Simulation summary

Q: What does r2SCAN+rVV10 give for a surface O atom (bonded to 2 Al; 4.9 Å below the adsorbate-free surface's top heavy atom) beside reacted W(NtBu)2(NMe2)2 (turned into C12H31N4W (with H from the slab, on O)) on a-Al2O3 with OH coverage of 7.2 nm⁻² (surface coverage 0.45 nm⁻²) (remark: one small patch, and a learned potential made the glass; the surface is metastable, as it has a lower form; other products may be lower)?
A: The shortest bond length O-Al is 1.70 Å and the longest bond length O-Al is 1.72 Å.